1. Ta2W2Se3STe4, free-standing 2D crystal: DFT (PBEsol) electron affinity 5.00 eV
2. WMoO6 (#11), +3% biaxial strain parallel to (001), zero out-of-plane strain: DFT (PBE) mean distance to the nearest neighbour 1.842 Å, shortest distance from Mo to its first shell of neighbours 1.724 Å, longest distance from Mo to its first shell of neighbours 1.949 Å